Calculated properties

gadolinium gold silicide (GdAu₂Si₂) (I4/mmm, #139) was studied in DFT (r2SCAN), where its total magnetic moment per atom equals 0.00 μB/atom.

Within r2SCAN+U+rVV10 fit to orders, Monte Carlo, vanadium(IV) oxide(M) is found to have a Curie temperature TC by total-energy mapping of 81 K.